Computed values

crystal  case  functional  remark  O 1s XPS binding energy shift (initial-state approximation) referenced to the mean of all O sites in the defect-free film [eV]  defect-induced initial-state shift in the O 1s binding energy of the same atom [eV]
amorphous InGaZnO4 (a-InGaZnO4)  O atom (neighbours Ga at 1.87 Å (which has 4 O), Zn at 1.93 Å (4 O), In at 2.08 Å (5 O); 2.76 Å from the defect) at an O vacancy (charge +2; the missing O was bonded to 2 In and 1 Zn; nearest metals Zn at 2.0 Å, In at 2.1 Å, In at 2.3 Å, Zn at 2.7 Å and Zn at 3.1 Å)  r2SCAN meta-GGA  not checked against measurements; a learned potential made the glass; without the cell's charged background, about 0.2 eV higher per unit of positive charge; with the core hole its sign may differ  0.36  0.53